Computed values

dimerized Si(100) (2×1) with a monolayer of H, one on each dimer atom, surface Si atom (bonded to H and 2 Si; level with the adsorbate-free surface's top heavy atom) beside adsorbed atomic Cl, adsorption density 0.85 nm⁻²
functional: r²SCAN on r²SCAN+rVV10 geometries
remark: a bond of the surface opens
Bader charge on Si in the ground state: 0.57 e
Bader charge of Si with the core hole (hole charge included): -0.48 e
ground-state local spin moment of Si: 0.26 Bohr magnetons
spin moment on the silicon atom in the core-hole final state: 0.23 Bohr magnetons

zinc-blende InP, H_i–Si_In, charge 0, atom: Si with 1 H at 1.53 Å and 4 P at 2.30 to 2.82 Å, part of the defect
functional: r²SCAN
ground-state Bader charge of Si: 1.94 e

β-Si3N4, V_N–Hf_Si, charge -1, on the N site with 3 Si at 1.73 Å, atom: Si with 3 N at 1.78 to 1.81 Å, 1.7 Å from the defect
functional: r²SCAN
remark: the vacancy's electrons may be shared out unevenly
ground-state Bader charge of Si: 1.88 e
Bader charge difference Δq of Si (defective minus pristine crystal): -1.20 e

4H-SiC in P63mc, O on C's site next to Ti on Si's site, 4H polytype, charge 0, on the C site with 4 Si at 1.88 to 1.90 Å and the Si site with 4 C at 1.88 to 1.89 Å
functional: r²SCAN
remark: the ground state's spin is unsure
Si Bader charge averaged over 2 atoms located 3.5 Å from the center of the defect: 2.73 e
C Bader charge averaged over 2 atoms located 3.7 Å from the center of the defect: -2.75 e
Bader charge of one Si atom 3.7 Å from the defect center: 2.73 e

(100)-oriented Si0.5Ge0.5 with a bare surface (tilted dimers, p(2×2) superstructure), surface Si atom (bonded to 3 Ge, and to F of the adsorbate; 0.5 Å below the adsorbate-free surface's top heavy atom) beside reacted SiF4 (split into F3Si (on Ge) and F (on Si)), adsorption density 0.82 nm⁻²
functional: r²SCAN on r²SCAN+rVV10 geometries
remark: one random arrangement of the alloy; other products may be lower
Bader charge on Si in the ground state: 1.12 e
Bader charge of Si with the core hole (hole charge included): 0.43 e

amorphous SiO2 bearing 4.1 OH groups per square nanometer, surface Si atom (bonded to 3 O, and to F of the adsorbate; level with the adsorbate-free surface's top heavy atom) beside adsorbed atomic F, adsorption density 0.69 nm⁻²
functional: r²SCAN on r²SCAN+rVV10 geometries
remark: one small patch, and a learned potential made the glass; the surface is metastable, as it has a lower form; a bond of the surface opens
Bader charge on Si in the ground state: 3.23 e
Bader charge of Si with the core hole (hole charge included): 3.51 e

hydroxyl-covered wurtzite-type ZnO(0001) bearing 5.6 bridge-bonded OH groups per square nanometer, Si atom (bonded to 2 H and 2 I, and to O of the surface) of intact adsorbed SiH2I2, adsorption density 0.92 nm⁻²
functional: r²SCAN on r²SCAN+rVV10 geometries
remark: the slab has an unscreened polarization field; at best metastable, as a reacted form is lower; a bond of the surface opens
Bader charge on Si in the ground state: 2.50 e
Bader charge of Si with the core hole (hole charge included): 1.61 e
extra electrons in the adsorbate's Bader volumes with the core hole relative to the ground state (overestimate of charge transfer): 0.30